Computed values

Within RPBE//rev-vdW-DF2, the reaction Ru(Me-amd)2(CO)2* → Ru(Me-amd)(CO)2* + Me-amd* on Ru(0001) precovered with 5.0 CH3 per nm² (1.59 nm² cell, Me-amd: N,N'-dimethylacetamidinate) (remark: any barrier to entering the layer is left out; DFT didn't follow the whole path) is found to have an E_a,app (from the gas-phase reactant) of 2.18 eV.

anatase TiO₂:Lu,F (1 Lu replacing Ti, 1 F replacing O, 16-formula-unit cell) (lowest-energy configuration found, zero stress, SG Pm, ideal anatase axes a ≤ b, single-domain, 0 K, strain held fixed) was studied in DFT (PBEsol) (remark: the same calculation in r2SCAN+rVV10 missed its lab check; functionals disagree on whether it's polar; seems to include a switch that may be irreversible; the cell is polar, so this may be a frozen ferroelectric's response), where its effective dielectric constant along the b axis over a ±1 MV/cm field range equals 88.8, its induced polarization ΔP_b at 1 MV/cm (E ∥ b, polarity with the weaker response) equals 6.06 μC/cm2, its energy storage density at 1 MV/cm along b, in the stiffer direction equals 2.90 J/cm³, its b-axis polarisation at 1 MV/cm relative to zero field (softer sense) equals 9.48 μC/cm2 and its volumetric capacitive energy density at 1 MV cm⁻¹ along b, for the field sign giving the larger induced polarization equals 3.05 J/cm³.

Within hybrid DFT (HSE06), C incorporated on the O sublattice complexed with F incorporated on the O sublattice in baddeleyite (O₂Zr) (charge 0, spin 1/2, on the O site with 4 Zr at a mean 2.21 Å and the O site with 3 Zr at a mean 2.09 Å, about C1 symmetry, nucleus: Zr with 6 O at 2.08 to 2.26 Å and 1 C at 2.27 Å, 2.27 Å from the atom with the most spin) (remark: this charge is never the stable one; the isotropic part is numerically unsure by about 3 MHz; the isotropic part lacks core polarization) is found to have a ⁹¹Zr Fermi contact term A_iso of -41.4 MHz.

CH₃OH* dissociation to CH₂OH* and H* on the Mo(110) surface with 2.3 preadsorbed EtCp ligands per nm² (in-plane cell area 1.75 nm²) was studied in harmonic transition-state theory on r2SCAN+rVV10//rev-vdW-DF2 (remark: the same calculation in rev-vdW-DF2 missed its lab check on clean surfaces' barriers), where its log10(k_f/s⁻¹) at 200 °C equals 5.0, its log10(k_f/s⁻¹) at 300 °C equals 6.1, its log10(k_f/s⁻¹) at 400 °C equals 6.9 and its log10 of the reverse reaction rate per site in s⁻¹ at unit coverages and 300 °C equals -1.2.

Within r2SCAN+rVV10, polar o-phase ZrO₂ (Pca21, No. 29) with S at an anion-site fraction of 6.25% (stress-free conditions, Zr₃₂O₆₀S₄ computational cell, concerted polarization reversal of the whole cell via the tetragonal state) (remark: this method missed its lab check; the tetragonal structure is distorted; real films switch at far lower fields) is found to have an intrinsic coercive field for forward switching, from the steepest slope of the energy path of 17.4 MV/cm and an E_c (intrinsic, max. path slope, backward) of 20.4 MV/cm.

The reaction In* + 3 F* + NH3(g) → In vacancy + InF2(NH2)(g) + HF(g) at a top In atom (originally bonded to 3 O and 3 F) on fluorinated bixbyite In₂O₃(111), F areal density 3.4 × 10¹⁴ cm⁻² (surface area of 1.78 nm² per cell) was studied in RPBE//r2SCAN+rVV10 (remark: r2SCAN+rVV10 missed its lab check on which materials etch), where its overall reaction energy per removed atom equals 4.22 eV.

Within RPBE//rev-vdW-DF2, adsorbed Al(CH₃)₂I splitting into adsorbed Al(CH₃)I and CH₃ on the η2-CuAl(001) slab (Al/Cu-terminated, axes b < c < a) (remark: this method puts whole depositions too far uphill) is found to have a reaction energy at infinite separation of the adsorbed species of -0.20 eV.

Within PBEsol ΔSCF on HSE06+D3(BJ) geometries, an O atom (bonded to 3 Hf at 2.04 to 2.16 Å; 3.1 Å from the defect's centre; 6.1 Å into the amorphous HfO2 from the other interface) at an O vacancy (charge 0; 6.4 Å into the amorphous HfO2 from the interface) in a stack of amorphous HfO₂/monolayer WSe₂ stack (remark: atoms' shifts narrowly missed their lab check; one small model of the interface) is found to have a ΔBE(O 1s) vs. the interior mean of defect-free amorphous HfO₂ of -0.04 eV, an O 1s initial-state shift with respect to the average binding energy in the interior of the amorphous HfO₂ without the defect of -0.05 eV and a final-state shift ΔE_FS(O 1s) vs. the mean line inside a-HfO₂ without the defect of 0.01 eV.

Within r2SCAN+rVV10, a shorted capacitor of polar (Pca21) Hf0.5Zr0.5O2 (001) between Ag(111) electrodes (8 cation planes thick, ordered alloy, fcc Ag strained to fit the film, abrupt single-domain model, polarization counted from cubic fluorite, polarized from bottom to top, with one O moved from the film's outermost layer into the electrode at the bottom interface, one per 79 Å², neutral cell, planes counted from the interface that the polarization points away from) (remark: not checked against measurements) is found to have a layer-averaged cation Bader charge (cation layer 7) of 2.67 e and a layer-averaged cation Bader charge (cation layer 8) of 2.49 e.

Within hybrid DFT (HSE06), N incorporated on the O sublattice complexed with an O monovacancy in beta-Ga₂O₃ in C2/m (4-fold Ga-coordinated O site (mean distance 2.01 Å) and 3-fold Ga-coordinated O site (mean distance 1.87 Å), total magnetic moment 0 μB for q = +3 and 1 μB for q = +2) (remark: the pair isn't bound at some charges) is found to have a configuration-coordinate difference ΔQ between the q = +3 and q = +2 equilibrium geometries of 4.27 amu^½ Å and a maximum atomic displacement between charge states +3 and +2 of 0.59 angstrom.

Within rev-vdW-DF2, dissociation of adsorbed SiH₂Cl₂ into SiHCl₂* and H* on Si-terminated NbSi₂(101̄2) bearing 3.9 N(CH₃)₂ per nm² (in-plane cell area 1.53 nm²) (remark: not checked against measurements; an adsorbed state may be short-lived; it may split as it lands; the surface itself rearranges; the layer rearranges into a higher form than its reference, and a lower one may exist) is found to have a reaction energy at infinite separation of the adsorbed species of -0.16 eV.

Within HSE06 ΔSCF on r2SCAN geometries, an O atom (neighbours Zn at 1.93 Å (which has 3 O), Zn at 1.94 Å (4 O), Zn at 2.01 Å (4 O), Zn at 2.13 Å (4 O); 1.95 Å from the defect) at an O vacancy (charge +2; the missing O was bonded to 4 Zn; nearest metals Zn at 2.1 Å, Zn at 2.4 Å, Zn at 2.5 Å, Zn at 3.1 Å and Zn at 3.2 Å) in amorphous In-Zn-O with In:Zn = 1:5 (remark: not checked against measurements; a learned potential made the glass; includes a lasting rearrangement of the glass; without the cell's charged background, about 0.2 eV higher per unit of positive charge) is found to have an oxygen 1s core-level binding energy minus its mean value in the film without defects of 0.92 eV.

Within HISS, La on Al's site with added H near the interface of amorphous Al2O3 on amorphous InGaZnO4 (1.1 Å into the amorphous Al2O3 from interface 1) (remark: one site in one model; includes a wider rearrangement of the stack; not checked against measurements) is found to have a binding energy of H relative to a free H atom (positive if bound), Fermi level at the VBM of amorphous InGaZnO₄ of 6.29 eV, an E_b(H) at E_F = midgap of a-InGaZnO₄ (vs. free H atom, E_b > 0 means bound) of 4.52 eV and a H binding energy with E_F at the conduction band edge of a-InGaZnO₄ (free-atom reference, positive = bound) of 2.74 eV.

An In atom (bonded to 5 O; 2.83 Å from the defect) at an O vacancy holding one H (charge -1; as H on metal; the missing O was bonded to 2 In and 2 Zn; nearest metals In at 1.7 Å, In at 2.0 Å, Zn at 2.3 Å, Zn at 2.9 Å and Ga at 3.6 Å) in amorphous 5:1:3 indium-gallium-zinc oxide was studied in HSE06 on r2SCAN geometries (remark: such values missed their lab check, which had only other elements; a learned potential made the glass; it may ionize in a larger cell; metals trap two of the electrons, and in HSE06 such forms are almost never as stable as charge +1), where its ¹¹⁵In NMR quadrupolar coupling parameter C_Q equals 264 MHz.

Zn at the coincidence interface of Ir(111) with Si-terminated 3C-SiC(111) (one solute atom per 0.77 nm², matched at 4:3 surface cells, rotated by 30°, SiC strained by 1.9% and 1.9%) was studied in DFT (r2SCAN) (remark: not checked against measurements; an idealized interface, with no sites tried inside the SiC; the conductor would break within itself first; includes a transfer of charge that parted faces wouldn't have), where its ΔE_seg (free surface) for a solute moving from a bulk Ir substitutional site onto the SiC fracture surface, negative if bound equals -0.41 eV.

Within PBEsol ΔSCF on r2SCAN+rVV10 geometries, a C atom (in C6H18HfN3; bonded to 3 H and N; one of 6 alike) of the adsorbed product of the step S-H* + Hf(NMe2)4 → S-Hf(NMe2)3* + HNMe2 on dimerized Ge(100) (2×1) fully covered by SH/H pairs, one per dimer, with the SH groups in line along one side of the row (θ = 0.78 nm⁻²) (remark: its lab check passed, but had no case like this; the product may have lower forms) is found to have a binding energy E_b of the carbon 1s level with respect to the vacuum level of the surface without adsorbates (calibrated to one measured line) of 290.80 eV.

Within PBE0-D3(BJ)//ωB97X-D3(BJ), the gas-phase protolysis Ti(CH3)Cl3 + CH3OH → Ti(CH3O)Cl3 + CH4 (remark: the same calculation in ωB97M-V missed its lab check on activation energies) is found to have an activation enthalpy at 298 K relative to the separated reactants on the singlet surface of 24.0 kJ mol⁻¹.

The band of the Hf-O stretch of OH bonded to Hf (the higher in wavenumber of 2 such; one mode per cell) at the reacting site after the step O-H* + O-Hf(OH)3* → (O)2Hf(OH)2* + H2O (earlier: HfCl4 binds at O-H and loses Cl as HCl, then H2O replaces the grafted group's Cl with OH, releasing HCl (three times)) on a-SiO₂ surface at a coverage of 4.1 OH/nm² (in-plane cell area of 1.5 nm²) was studied in r2SCAN+rVV10 (remark: not checked against measurements; one small patch, and a learned potential made the glass; the product may have lower forms), where its absolute IR intensity A per cell (E-field perpendicular to the surface) equals 110 km/mol.

Within HSE06 ΔSCF on r2SCAN+rVV10 geometries, a C atom (bonded to 2 H, C and Si) of intact adsorbed (3-aminopropyl)triethoxysilane on a-Al₂O₃ with OH coverage of 7.2 nm⁻² (θ = 0.45 nm⁻²) (remark: its lab check passed, but had no case like this; one small patch, and a learned potential made the glass; the surface is metastable, as it has a lower form) is found to have a binding energy E_b of the carbon 1s level with respect to the vacuum level of the surface without adsorbates (calibrated to one measured line) of 289.58 eV.

the aqueous cleavage of the Si-O bond of Si(CH₃)₂-O in the ring Si(CH₃)₂O(SiH₂O)₃ (a cluster model of a low-k organosilicate) by HF (3 additional explicit water molecules, 1 M etchant, associative mechanism) was studied in PBE0-D3(BJ)/SMD//B3LYP-D4 (remark: this method missed its lab check; the change with temperature is unreliable), where its decadic logarithm of the Eyring–Polanyi rate per bond in s⁻¹ at 80 °C with etchant at 1 mol dm⁻³ equals -3.4.

gaseous BMe2(OPh) (name: dimethyl(phenoxy)borane) was studied in G0W0@ωB97X-D3(BJ)//ωB97X-D3(BJ), where its BE of occupied level 7 (levels counted from the highest, degeneracies grouped) equals 13.2 eV, its BE of occupied level 8 (levels counted from the highest, degeneracies grouped) equals 13.6 eV, its BE of occupied level 9 (levels counted from the highest, degeneracies grouped) equals 14.3 eV, its BE of occupied level 10 (levels counted from the highest, degeneracies grouped) equals 14.7 eV, its BE of occupied level 11 (levels counted from the highest, degeneracies grouped) equals 14.8 eV and its BE of occupied level 12 (levels counted from the highest, degeneracies grouped) equals 15.0 eV.

An oxygen–silicon divacancy in O₄SiZr in I4₁/amd (charge -3, spin 1/2, about Cs symmetry, nucleus: O with 1 Si at 1.62 Å and 2 Zr at 2.15 to 2.25 Å, 2.15 Å from the atom with the most spin) was studied in hybrid DFT (HSE06), where its ¹⁷O principal hyperfine coupling constant (smallest in magnitude) equals -32.0 MHz, its ¹⁷O A-tensor eigenvalue of intermediate magnitude equals -32.5 MHz, its ¹⁷O principal hyperfine coupling constant (largest in magnitude) equals -37.1 MHz and its core-polarization contribution to the ¹⁷O isotropic hyperfine coupling constant equals 0.21 MHz.

Na incorporated on the Mg sublattice complexed with an O monovacancy in MgO in Fm3̄m (charge +1, atom: Na with 5 O at 2.17 to 2.21 Å, part of the defect) was studied in HSE06 ΔSCF on r2SCAN geometries (remark: such values missed their lab check, which had only other elements), where its Na 1s XPS chemical shift vs. Na on the Mg site (q = -1) equals 1.53 eV.

Within r2SCAN+rVV10, InMe3 adsorbed on AlN(10-10), with one NH2 on each top Al and one H on each top N (molecular adsorption, coverage 1.08 nm⁻²) is found to have a Q_Bader(adsorbate), net of -0.09 e and an adsorption-induced vacuum level shift of 0.87 eV.